Relaxed structures from a DFT study of W on Pd's site at the 1/2⟨110⟩ edge dislocation in Pd (Fm-3m)

They can include metastable forms and reference structures, such as a clean host or a free molecule. Learned potentials proposed many of the starting structures, and made any amorphous part.

The defect in the dipole's cell (Pd743W), relaxed in PBEsol with the first 504 atoms held:
744
Lattice="42.7653 0 0 0.0709 26.8455 2.3746 0 0 9.4982" pbc="T T T"
Pd 19.952 1.072 0.744
Pd 17.099 1.223 0.717
Pd 42.672 1.163 0.729
Pd 2.759 1.301 0.702
Pd 5.615 1.403 0.681
Pd 8.49 1.445 0.675
Pd 11.375 1.429 0.677
Pd 14.242 1.353 0.69
Pd 28.56 7.422 0.691
Pd 31.296 7.415 0.692
Pd 34.032 7.45 0.688
Pd 25.825 7.469 0.686
Pd 36.768 7.527 0.678
Pd 23.094 7.56 0.677
Pd 17.703 7.836 0.699
Pd 2.09 7.926 0.721
Pd 22.799 0.926 0.769
Pd 36.985 0.884 0.775
Pd 39.826 1.018 0.753
Pd 15.075 7.994 0.783
Pd 4.701 8.055 0.832
Pd 12.482 8.064 0.921
Pd 9.889 8.043 1.013
Pd 7.291 8.064 0.969
Pd 1.243 3.424 1.444
Pd 15.761 3.484 1.424
Pd 4.111 3.552 1.403
Pd 7.01 3.616 1.367
Pd 9.948 3.619 1.358
Pd 12.875 3.589 1.381
Pd 29.904 2.946 1.537
Pd 27.099 2.981 1.532
Pd 32.707 2.965 1.535
Pd 35.514 3.035 1.523
Pd 24.288 3.066 1.517
Pd 38.33 3.146 1.502
Pd 21.464 3.19 1.493
Pd 18.623 3.336 1.463
Pd 41.16 3.28 1.475
Pd 38.043 9.832 1.492
Pd 21.853 9.876 1.502
Pd 19.187 10.027 1.525
Pd 40.721 9.968 1.505
Pd 0.616 10.122 1.538
Pd 16.535 10.191 1.566
Pd 3.267 10.27 1.586
Pd 5.924 10.349 1.65
Pd 13.882 10.313 1.624
Pd 0.483 16.94 1.633
Pd 16.674 16.993 1.633
Pd 3.171 17.056 1.639
Pd 5.872 17.128 1.643
Pd 11.281 17.143 1.644
Pd 13.982 17.092 1.639
Pd 8.577 17.154 1.645
Pd 11.226 10.348 1.686
Pd 8.577 10.352 1.699
Pd 8.475 5.786 1.98
Pd 11.438 5.781 2
Pd 14.426 5.729 2.107
Pd 5.493 5.775 2.059
Pd 39.642 5.413 2.242
Pd 20.17 5.457 2.229
Pd 42.453 5.544 2.21
Pd 17.334 5.599 2.187
Pd 2.546 5.68 2.16
Pd 25.754 5.236 2.28
Pd 28.529 5.183 2.29
Pd 31.3 5.176 2.292
Pd 34.073 5.216 2.284
Pd 22.97 5.331 2.259
Pd 36.852 5.298 2.267
Pd 20.579 12.222 2.337
Pd 39.332 12.167 2.324
Pd 41.996 12.32 2.348
Pd 4.317 26.004 2.342
Pd 12.827 26.043 2.337
Pd 7.152 26.075 2.332
Pd 9.99 26.089 2.332
Pd 17.918 12.384 2.362
Pd 1.894 12.47 2.375
Pd 15.253 12.525 2.39
Pd 4.564 12.58 2.404
Pd 7.238 12.622 2.434
Pd 9.909 12.623 2.443
Pd 12.581 12.602 2.422
Pd 4.473 19.346 2.444
Pd 15.414 19.299 2.449
Pd 7.209 19.397 2.438
Pd 9.945 19.406 2.438
Pd 12.681 19.374 2.441
Pd 21.361 25.654 2.402
Pd 41.402 25.748 2.385
Pd 18.509 25.806 2.376
Pd 1.48 25.888 2.362
Pd 15.665 25.943 2.352
Pd 41.786 19.131 2.461
Pd 18.136 19.185 2.457
Pd 1.74 19.254 2.455
Pd 9.933 1.444 3.05
Pd 21.734 7.62 3.048
Pd 38.132 7.58 3.047
Pd 40.849 7.706 3.042
Pd 38.405 0.949 3.139
Pd 21.376 0.997 3.132
Pd 18.526 1.148 3.105
Pd 41.248 1.09 3.115
Pd 1.333 1.235 3.09
Pd 15.671 1.293 3.078
Pd 4.186 1.359 3.065
Pd 7.05 1.432 3.051
Pd 12.811 1.399 3.056
Pd 27.192 7.44 3.064
Pd 29.928 7.414 3.066
Pd 32.664 7.428 3.065
Pd 24.458 7.51 3.056
Pd 35.4 7.484 3.058
Pd 0.767 7.849 3.065
Pd 19.036 7.759 3.056
Pd 16.382 7.917 3.107
Pd 3.401 8 3.143
Pd 13.777 8.047 3.224
Pd 40.634 14.519 3.158
Pd 19.286 14.579 3.166
Pd 0.533 14.671 3.181
Pd 16.62 14.729 3.186
Pd 3.207 14.797 3.197
Pd 13.942 14.833 3.203
Pd 5.89 14.87 3.212
Pd 8.575 14.893 3.223
Pd 11.259 14.882 3.219
Pd 3.027 21.535 3.233
Pd 16.91 21.475 3.249
Pd 5.805 21.612 3.218
Pd 8.577 21.646 3.212
Pd 11.348 21.633 3.215
Pd 14.124 21.575 3.226
Pd 5.997 8.076 3.279
Pd 0.238 21.423 3.258
Pd 8.589 8.047 3.383
Pd 11.187 8.053 3.356
Pd 8.476 3.621 3.733
Pd 11.417 3.611 3.74
Pd 17.194 3.412 3.819
Pd 42.581 3.352 3.835
Pd 2.674 3.493 3.799
Pd 14.322 3.546 3.776
Pd 5.555 3.595 3.758
Pd 31.305 2.949 3.912
Pd 25.695 3.018 3.901
Pd 28.502 2.957 3.91
Pd 34.11 2.994 3.905
Pd 22.878 3.124 3.88
Pd 36.921 3.086 3.888
Pd 39.743 3.211 3.863
Pd 20.046 3.261 3.853
Pd 23.193 9.812 3.871
Pd 36.698 9.776 3.864
Pd 20.518 9.949 3.886
Pd 39.384 9.897 3.871
Pd 42.053 10.044 3.894
Pd 17.86 10.109 3.918
Pd 1.941 10.2 3.935
Pd 4.595 10.321 3.991
Pd 12.553 10.34 4.032
Pd 15.209 10.262 3.968
Pd 18.014 16.927 4.001
Pd 41.91 16.87 4
Pd 1.825 17.003 4.012
Pd 15.33 17.049 4.011
Pd 4.52 17.098 4.015
Pd 7.224 17.146 4.019
Pd 12.632 17.124 4.016
Pd 9.929 17.153 4.02
Pd 18.42 23.614 4.015
Pd 41.49 23.557 4.024
Pd 1.553 23.69 3.998
Pd 15.594 23.741 3.99
Pd 4.367 23.796 3.978
Pd 12.782 23.831 3.973
Pd 7.174 23.86 3.968
Pd 9.977 23.872 3.967
Pd 9.901 10.349 4.076
Pd 7.252 10.355 4.055
Pd 6.989 5.788 4.382
Pd 9.954 5.783 4.352
Pd 12.933 5.767 4.423
Pd 4.006 5.738 4.491
Pd 15.892 5.67 4.529
Pd 24.363 5.279 4.645
Pd 21.572 5.391 4.62
Pd 38.245 5.352 4.63
Pd 18.758 5.527 4.585
Pd 41.043 5.477 4.601
Pd 1.108 5.613 4.563
Pd 27.142 5.204 4.661
Pd 29.914 5.174 4.666
Pd 32.686 5.19 4.664
Pd 35.461 5.252 4.652
Pd 40.665 12.242 4.71
Pd 19.249 12.303 4.723
Pd 0.562 12.397 4.736
Pd 42.824 25.82 4.747
Pd 17.086 25.878 4.738
Pd 2.899 25.951 4.726
Pd 5.735 26.046 4.71
Pd 14.246 25.999 4.718
Pd 8.571 26.089 4.706
Pd 11.409 26.073 4.708
Pd 3.228 12.533 4.763
Pd 16.587 12.46 4.75
Pd 5.901 12.609 4.794
Pd 8.574 12.625 4.817
Pd 11.244 12.617 4.81
Pd 13.917 12.572 4.78
Pd 0.378 19.195 4.834
Pd 16.778 19.246 4.829
Pd 3.105 19.305 4.824
Pd 14.048 19.342 4.819
Pd 5.841 19.377 4.815
Pd 8.577 19.406 4.812
Pd 11.313 19.395 4.813
Pd 19.934 25.73 4.764
Pd 39.978 25.675 4.771
Pd 5.615 1.403 5.43
Pd 8.49 1.445 5.424
Pd 11.375 1.429 5.426
Pd 14.242 1.353 5.44
Pd 28.56 7.422 5.44
Pd 31.296 7.415 5.441
Pd 34.032 7.45 5.437
Pd 25.825 7.469 5.435
Pd 36.768 7.527 5.427
Pd 23.094 7.56 5.426
Pd 39.493 7.641 5.417
Pd 20.381 7.686 5.423
Pd 17.703 7.836 5.448
Pd 42.196 7.776 5.423
Pd 22.799 0.926 5.518
Pd 36.985 0.884 5.524
Pd 39.826 1.018 5.502
Pd 19.952 1.072 5.493
Pd 17.099 1.223 5.466
Pd 42.672 1.163 5.478
Pd 2.759 1.301 5.452
Pd 2.09 7.926 5.47
Pd 15.075 7.994 5.532
Pd 41.965 14.597 5.545
Pd 4.701 8.055 5.581
Pd 1.869 14.739 5.564
Pd 17.954 14.658 5.551
Pd 4.548 14.841 5.579
Pd 15.282 14.788 5.569
Pd 7.233 14.886 5.593
Pd 9.917 14.891 5.597
Pd 12.601 14.864 5.586
Pd 18.308 21.413 5.638
Pd 41.603 21.359 5.647
Pd 1.634 21.482 5.619
Pd 15.515 21.529 5.611
Pd 4.417 21.579 5.599
Pd 7.191 21.635 5.588
Pd 9.963 21.645 5.587
Pd 12.735 21.609 5.594
Pd 7.291 8.064 5.718
Pd 12.482 8.064 5.67
Pd 9.889 8.043 5.763
Pd 7.01 3.616 6.116
Pd 9.948 3.619 6.107
Pd 12.875 3.589 6.13
Pd 21.464 3.19 6.242
Pd 18.623 3.336 6.212
Pd 41.16 3.28 6.225
Pd 1.243 3.424 6.193
Pd 15.761 3.484 6.173
Pd 4.111 3.552 6.153
Pd 38.043 9.832 6.241
Pd 29.904 2.946 6.286
Pd 27.099 2.981 6.281
Pd 32.707 2.965 6.284
Pd 35.514 3.035 6.272
Pd 24.288 3.066 6.266
Pd 38.33 3.146 6.251
Pd 21.853 9.876 6.251
Pd 19.187 10.027 6.274
Pd 40.721 9.968 6.254
Pd 0.616 10.122 6.287
Pd 16.535 10.191 6.316
Pd 3.267 10.27 6.336
Pd 5.771 23.834 6.346
Pd 8.575 23.873 6.341
Pd 11.379 23.858 6.343
Pd 5.924 10.349 6.399
Pd 11.226 10.348 6.435
Pd 13.882 10.313 6.373
Pd 8.577 10.352 6.448
Pd 0.483 16.94 6.382
Pd 16.674 16.993 6.382
Pd 3.171 17.056 6.388
Pd 5.872 17.128 6.392
Pd 11.281 17.143 6.393
Pd 13.982 17.092 6.388
Pd 8.577 17.154 6.395
Pd 19.839 23.541 6.404
Pd 40.069 23.486 6.413
Pd 0.141 23.626 6.385
Pd 2.961 23.748 6.362
Pd 17.005 23.681 6.376
Pd 14.187 23.792 6.355
Pd 8.475 5.786 6.729
Pd 11.438 5.781 6.749
Pd 5.493 5.775 6.808
Pd 17.334 5.599 6.937
Pd 2.546 5.68 6.909
Pd 14.426 5.729 6.856
Pd 25.754 5.236 7.029
Pd 28.529 5.183 7.039
Pd 31.3 5.176 7.041
Pd 34.073 5.216 7.034
Pd 22.97 5.331 7.008
Pd 36.852 5.298 7.016
Pd 39.642 5.413 6.991
Pd 20.17 5.457 6.978
Pd 42.453 5.544 6.959
Pd 20.579 12.222 7.086
Pd 39.332 12.167 7.073
Pd 41.996 12.32 7.097
Pd 17.918 12.384 7.111
Pd 1.894 12.47 7.124
Pd 15.253 12.525 7.139
Pd 41.402 25.748 7.134
Pd 18.509 25.806 7.125
Pd 1.48 25.888 7.111
Pd 15.665 25.943 7.102
Pd 4.317 26.004 7.091
Pd 12.827 26.043 7.086
Pd 7.152 26.075 7.082
Pd 9.99 26.089 7.081
Pd 4.564 12.58 7.153
Pd 7.238 12.622 7.183
Pd 9.909 12.623 7.192
Pd 12.581 12.602 7.171
Pd 41.786 19.131 7.21
Pd 18.136 19.185 7.206
Pd 1.74 19.254 7.204
Pd 4.473 19.346 7.193
Pd 15.414 19.299 7.198
Pd 7.209 19.397 7.187
Pd 9.945 19.406 7.187
Pd 12.681 19.374 7.19
Pd 21.361 25.654 7.152
Pd 1.333 1.235 7.839
Pd 15.671 1.293 7.827
Pd 4.186 1.359 7.814
Pd 7.05 1.432 7.799
Pd 9.933 1.444 7.799
Pd 12.811 1.399 7.805
Pd 27.192 7.44 7.813
Pd 29.928 7.414 7.815
Pd 32.664 7.428 7.814
Pd 24.458 7.51 7.805
Pd 35.4 7.484 7.807
Pd 21.734 7.62 7.797
Pd 38.132 7.58 7.796
Pd 40.849 7.706 7.791
Pd 0.767 7.849 7.814
Pd 19.036 7.759 7.804
Pd 38.405 0.949 7.887
Pd 21.376 0.997 7.88
Pd 18.526 1.148 7.854
Pd 41.248 1.09 7.864
Pd 16.382 7.917 7.856
Pd 3.401 8 7.892
Pd 40.634 14.519 7.907
Pd 19.286 14.579 7.915
Pd 0.533 14.671 7.93
Pd 16.62 14.729 7.935
Pd 3.207 14.797 7.946
Pd 13.777 8.047 7.973
Pd 5.997 8.076 8.028
Pd 13.942 14.833 7.953
Pd 5.89 14.87 7.961
Pd 8.575 14.893 7.972
Pd 11.259 14.883 7.968
Pd 0.238 21.423 8.007
Pd 3.027 21.535 7.982
Pd 16.91 21.475 7.998
Pd 5.805 21.612 7.967
Pd 8.577 21.646 7.961
Pd 11.348 21.633 7.964
Pd 14.124 21.575 7.975
Pd 8.589 8.047 8.132
Pd 11.187 8.053 8.105
Pd 2.674 3.493 8.548
Pd 14.322 3.546 8.525
Pd 5.555 3.595 8.507
Pd 8.476 3.621 8.482
Pd 11.417 3.611 8.489
Pd 22.878 3.124 8.629
Pd 36.921 3.086 8.637
Pd 39.743 3.211 8.612
Pd 20.046 3.261 8.602
Pd 17.194 3.412 8.568
Pd 42.581 3.352 8.584
Pd 23.193 9.812 8.62
Pd 36.698 9.776 8.613
Pd 20.518 9.949 8.635
Pd 39.384 9.897 8.62
Pd 42.053 10.044 8.642
Pd 31.305 2.949 8.66
Pd 25.695 3.018 8.65
Pd 28.502 2.957 8.659
Pd 34.11 2.994 8.654
Pd 17.86 10.109 8.667
Pd 1.941 10.2 8.684
Pd 4.595 10.321 8.74
Pd 15.209 10.262 8.717
Pd 18.014 16.927 8.75
Pd 41.91 16.87 8.749
Pd 1.553 23.69 8.748
Pd 15.594 23.741 8.739
Pd 4.367 23.796 8.727
Pd 12.782 23.831 8.722
Pd 7.174 23.86 8.717
Pd 9.977 23.872 8.716
Pd 9.901 10.349 8.825
Pd 12.553 10.34 8.781
Pd 7.252 10.355 8.804
Pd 1.825 17.003 8.761
Pd 15.33 17.049 8.76
Pd 4.52 17.098 8.764
Pd 7.224 17.146 8.768
Pd 12.632 17.124 8.765
Pd 9.929 17.153 8.769
Pd 18.42 23.614 8.764
Pd 41.49 23.557 8.773
Pd 6.989 5.788 9.131
Pd 9.954 5.783 9.101
Pd 4.006 5.738 9.24
Pd 12.933 5.767 9.172
Pd 18.758 5.527 9.334
Pd 1.108 5.613 9.312
Pd 15.892 5.67 9.278
Pd 27.142 5.204 9.41
Pd 29.914 5.174 9.415
Pd 32.686 5.19 9.413
Pd 24.363 5.279 9.394
Pd 35.461 5.252 9.401
Pd 21.572 5.391 9.368
Pd 38.245 5.352 9.379
Pd 41.043 5.477 9.35
Pd 40.665 12.242 9.459
Pd 19.249 12.303 9.472
Pd 0.562 12.397 9.485
Pd 3.228 12.533 9.512
Pd 16.587 12.46 9.499
Pd 5.901 12.609 9.543
Pd 13.917 12.572 9.529
Pd 19.934 25.73 9.513
Pd 39.978 25.675 9.52
Pd 42.824 25.82 9.496
Pd 17.086 25.878 9.487
Pd 2.899 25.951 9.474
Pd 5.735 26.046 9.459
Pd 14.246 25.999 9.467
Pd 8.571 26.089 9.455
Pd 11.409 26.073 9.457
Pd 8.574 12.625 9.566
Pd 11.244 12.617 9.559
Pd 0.378 19.195 9.583
Pd 16.778 19.246 9.578
Pd 3.105 19.305 9.573
Pd 14.048 19.342 9.568
Pd 5.841 19.377 9.564
Pd 8.577 19.406 9.561
Pd 11.313 19.395 9.562
Pd 39.493 7.641 10.166
Pd 20.381 7.686 10.172
Pd 42.196 7.776 10.172
Pd 41.965 14.597 10.294
Pd 1.869 14.739 10.313
Pd 17.954 14.658 10.3
Pd 4.548 14.841 10.328
Pd 15.282 14.788 10.318
Pd 7.233 14.886 10.342
Pd 9.917 14.891 10.346
Pd 12.601 14.864 10.335
Pd 4.417 21.579 10.348
Pd 7.191 21.635 10.337
Pd 9.963 21.645 10.336
Pd 12.735 21.609 10.343
Pd 18.308 21.413 10.386
Pd 41.603 21.359 10.396
Pd 1.634 21.482 10.368
Pd 15.515 21.529 10.36
Pd 0.141 23.626 11.134
Pd 2.961 23.748 11.111
Pd 17.005 23.681 11.125
Pd 5.771 23.834 11.095
Pd 14.187 23.792 11.104
Pd 8.575 23.873 11.09
Pd 11.379 23.858 11.092
Pd 19.839 23.541 11.153
Pd 40.069 23.486 11.162
Pd 28.474 0.744 0.8
Pd 31.316 0.735 0.801
Pd 25.636 0.811 0.793
Pd 34.153 0.785 0.797
Pd 27.239 9.696 1.484
Pd 29.941 9.675 1.479
Pd 32.644 9.683 1.482
Pd 35.348 9.732 1.487
Pd 24.54 9.759 1.492
Pd 24.647 16.539 1.529
Pd 27.302 16.484 1.459
Pd 35.276 16.507 1.518
Pd 37.927 16.635 1.572
Pd 21.998 16.688 1.58
Pd 40.58 16.794 1.612
Pd 19.346 16.852 1.615
Pd 28.665 18.789 2.113
Pd 31.27 18.791 2.101
Pd 33.872 18.751 2.233
Pd 28.61 11.947 2.276
Pd 31.291 11.942 2.273
Pd 25.926 11.979 2.295
Pd 33.976 11.959 2.289
Pd 36.659 12.036 2.306
Pd 23.247 12.075 2.315
Pd 26.066 18.767 2.254
Pd 36.469 18.833 2.37
Pd 23.466 18.879 2.384
Pd 20.824 19.043 2.447
Pd 39.104 18.988 2.444
Pd 24.216 25.51 2.436
Pd 35.702 25.474 2.442
Pd 38.553 25.601 2.41
Pd 27.075 25.416 2.461
Pd 29.958 25.379 2.465
Pd 32.843 25.399 2.464
Pd 29.957 14.214 3.042
Pd 27.286 14.218 3.069
Pd 32.627 14.207 3.063
Pd 35.302 14.249 3.1
Pd 24.613 14.28 3.109
Pd 21.947 14.415 3.138
Pd 37.971 14.365 3.13
Pd 29.895 0.732 3.176
Pd 27.056 0.768 3.173
Pd 32.734 0.751 3.175
Pd 35.569 0.828 3.162
Pd 24.219 0.862 3.157
Pd 22.563 21.202 3.331
Pd 37.337 21.154 3.344
Pd 19.715 21.348 3.282
Pd 40.193 21.293 3.291
Pd 25.489 21.078 3.433
Pd 28.463 21.038 3.541
Pd 31.43 21.034 3.549
Pd 34.397 21.051 3.453
Pd 28.637 16.483 3.791
Pd 31.287 16.48 3.785
Pd 25.888 9.719 3.862
Pd 28.59 9.676 3.855
Pd 31.293 9.67 3.854
Pd 33.997 9.699 3.859
Pd 25.979 16.498 3.867
Pd 33.943 16.478 3.856
Pd 23.325 16.608 3.932
Pd 36.599 16.564 3.923
Pd 39.25 16.716 3.969
Pd 20.676 16.773 3.975
Pd 21.267 23.465 4.048
Pd 27.024 23.224 4.144
Pd 24.133 23.318 4.096
Pd 35.776 23.279 4.105
Pd 38.642 23.412 4.057
Pd 29.95 23.206 4.162
Pd 32.88 23.209 4.15
Pd 29.967 18.78 4.488
Pd 32.573 18.75 4.547
Pd 29.95 11.93 4.648
Pd 27.364 18.755 4.564
Pd 32.633 11.938 4.655
Pd 24.585 12.017 4.679
Pd 27.268 11.951 4.66
Pd 35.319 11.988 4.672
Pd 21.912 12.144 4.7
Pd 37.997 12.097 4.689
Pd 24.774 18.807 4.704
Pd 35.163 18.773 4.684
Pd 37.776 18.912 4.791
Pd 22.156 18.964 4.8
Pd 19.486 19.118 4.83
Pd 40.439 19.062 4.831
Pd 28.514 25.39 4.838
Pd 31.401 25.382 4.838
Pd 34.274 25.426 4.83
Pd 25.645 25.454 4.825
Pd 37.129 25.534 4.801
Pd 22.788 25.579 4.794
Pd 28.622 14.204 5.426
Pd 31.291 14.199 5.422
Pd 25.638 0.808 5.541
Pd 34.151 0.782 5.544
Pd 25.95 14.235 5.465
Pd 33.964 14.215 5.457
Pd 23.28 14.34 5.498
Pd 36.636 14.299 5.49
Pd 39.302 14.44 5.518
Pd 20.617 14.497 5.526
Pd 28.475 0.743 5.55
Pd 31.316 0.734 5.551
Pd 38.774 21.224 5.688
Pd 21.132 21.276 5.678
Pd 24.016 21.131 5.75
Pd 35.878 21.091 5.767
Pd 26.996 21.038 5.876
Pd 29.946 21.032 5.911
Pd 32.892 21.024 5.89
Pd 29.962 16.474 6.147
Pd 27.239 9.691 6.234
Pd 29.941 9.671 6.231
Pd 32.644 9.679 6.232
Pd 35.348 9.73 6.236
Pd 24.54 9.758 6.241
Pd 27.311 16.476 6.203
Pd 32.611 16.466 6.193
Pd 24.655 16.54 6.278
Pd 35.269 16.507 6.267
Pd 37.923 16.637 6.322
Pd 22.003 16.689 6.329
Pd 40.578 16.794 6.36
Pd 19.347 16.852 6.364
Pd 22.699 23.388 6.445
Pd 28.487 23.204 6.535
Pd 31.415 23.197 6.538
Pd 34.328 23.228 6.503
Pd 25.579 23.256 6.495
Pd 37.209 23.341 6.454
Pd 28.675 18.762 6.915
Pd 31.26 18.762 6.905
Pd 28.61 11.946 7.028
Pd 31.291 11.941 7.025
Pd 25.926 11.973 7.043
Pd 33.977 11.953 7.037
Pd 33.871 18.741 6.99
Pd 26.067 18.758 7.011
Pd 36.659 12.034 7.054
Pd 23.247 12.073 7.063
Pd 36.466 18.833 7.124
Pd 23.469 18.88 7.139
Pd 20.826 19.043 7.194
Pd 39.102 18.988 7.191
Pd 27.079 25.409 7.21
Pd 29.958 25.38 7.212
Pd 32.839 25.391 7.212
Pd 24.218 25.509 7.184
Pd 35.7 25.472 7.19
Pd 38.553 25.601 7.16
Pd 27.29 14.225 7.82
Pd 29.957 14.231 7.798
Pd 32.623 14.213 7.814
Pd 35.299 14.246 7.849
Pd 29.895 0.732 7.925
Pd 27.054 0.771 7.922
Pd 32.736 0.753 7.924
Pd 35.57 0.829 7.91
Pd 24.218 0.863 7.905
Pd 24.615 14.277 7.857
Pd 21.948 14.414 7.886
Pd 37.97 14.364 7.878
Pd 19.715 21.347 8.03
Pd 40.194 21.293 8.04
Pd 22.561 21.202 8.081
Pd 37.339 21.154 8.093
Pd 34.389 21.046 8.201
Pd 25.498 21.072 8.182
Pd 28.516 21.013 8.295
Pd 31.377 21.005 8.302
Pd 31.274 16.541 8.549
Pd 25.889 9.72 8.613
Pd 28.591 9.682 8.607
Pd 31.292 9.676 8.606
Pd 33.996 9.7 8.609
Pd 25.984 16.498 8.619
Pd 28.65 16.542 8.553
Pd 33.938 16.478 8.608
Pd 23.325 16.605 8.68
Pd 36.599 16.561 8.671
Pd 39.251 16.714 8.717
Pd 20.675 16.771 8.722
Pd 24.138 23.314 8.842
Pd 38.641 23.412 8.806
Pd 21.267 23.465 8.796
Pd 27.033 23.216 8.894
Pd 29.951 23.221 8.917
Pd 32.871 23.201 8.9
Pd 35.769 23.276 8.851
W 29.966 18.823 9.239
Pd 27.389 18.773 9.313
Pd 32.548 18.771 9.296
Pd 32.632 11.95 9.404
Pd 24.587 12.018 9.428
Pd 27.269 11.962 9.409
Pd 29.951 11.952 9.397
Pd 35.318 11.989 9.421
Pd 21.912 12.143 9.448
Pd 37.997 12.095 9.438
Pd 35.169 18.766 9.435
Pd 24.768 18.8 9.455
Pd 37.788 18.91 9.54
Pd 22.144 18.962 9.548
Pd 37.127 25.532 9.549
Pd 22.789 25.577 9.542
Pd 19.483 19.117 9.579
Pd 40.442 19.062 9.58
Pd 28.51 25.391 9.591
Pd 31.406 25.383 9.592
Pd 34.275 25.428 9.578
Pd 25.643 25.455 9.573
Pd 25.949 14.241 10.213
Pd 28.624 14.235 10.176
Pd 31.29 14.23 10.173
Pd 33.964 14.221 10.205
Pd 23.278 14.339 10.246
Pd 36.638 14.298 10.239
Pd 39.303 14.439 10.267
Pd 20.616 14.496 10.275
Pd 38.775 21.224 10.438
Pd 21.13 21.277 10.427
Pd 24.013 21.13 10.493
Pd 35.881 21.09 10.51
Pd 32.906 21.041 10.633
Pd 26.983 21.052 10.617
Pd 29.949 20.991 10.67
Pd 29.963 16.546 10.885
Pd 32.621 16.476 10.947
Pd 25.574 23.262 11.244
Pd 37.21 23.341 11.202
Pd 22.698 23.388 11.192
Pd 28.488 23.204 11.28
Pd 31.413 23.199 11.283
Pd 34.333 23.236 11.253
